compound  symmetry  case  method  remark  surface energy [J/m2]
NbSi₄Ti  C2/m  (0 0 1)-oriented surface, d_slab = 21.5 Å  MACE-MPA-0 (machine-learned potential)  -  1.9
Ruddlesden-Popper Cd₂Cl₇Rb₃  -  (1 0 0)-oriented surface, d_slab = 7.8 Å  vdW-DF3-opt1  doubtful: it includes the strain energy of another functional's geometry  0.3
Ni₂SbSc  Fm-3m  (1 1 0)-oriented surface, d_slab = 8.7 Å  LDA  -  1.4
Hf₂IrPd  Cmcm  (0 1 0)-oriented surface, d_slab = 9.6 Å  r²SCAN+SOC  doubtful: it includes the strain energy of another functional's geometry  2.0
Au₃Ga₂Pd₃  P-62m  (10-10)-oriented surface, d_slab = 18.3 Å  BEEF-vdW  doubtful: it includes the strain energy of another functional's geometry  1.0
Ge4C  C2/m  (110) surface, 10.8 Å film  PBEsol  -  1.0
BeZnGe2As4  I-42m  (100) surface, 8.3 Å film  r2SCAN  -  1.1
Zn2SiO4  I-42m  (101) surface, 8.1 Å film  HSE06  -  0.7
Cu5In  P-62m  (10-10) surface, 4.0 Å film  MACE-MPA-0 (machine-learned potential)  -  1.4
AgBr₄Cs₅  I4/mmm  (1 1 0)-oriented surface, d_slab = 14.5 Å  PBEsol  -  0.1
AsPd₂Te  P2₁/c  (0 1 0)-oriented surface, d_slab = 9.7 Å  HSE06  doubtful: it includes the strain energy of another functional's geometry  0.7
CaMgSb₂  Pmmn  (1 0 0)-oriented surface, d_slab = 6.5 Å  r²SCAN+D3(BJ)  doubtful: it includes the strain energy of another functional's geometry  1.0
Al₂InIr₃  P4/mmm  (1 1 0)-oriented surface, d_slab = 4.2 Å  r2SCAN  -  2.2
BaPdSi₃  I4mm  (1 0 0)-oriented surface, d_slab = 6.6 Å  HSE06  doubtful: it includes the strain energy of another functional's geometry  0.8
Pd₅Pt  C2/m  (1 0 0)-oriented surface, d_slab = 9.0 Å  LDA  doubtful: it includes the strain energy of another functional's geometry  2.1
Mo₁₃V₂  P-1  (1 0 0)-oriented surface, d_slab = 10.2 Å  BLYP  doubtful: it includes the strain energy of another functional's geometry  2.5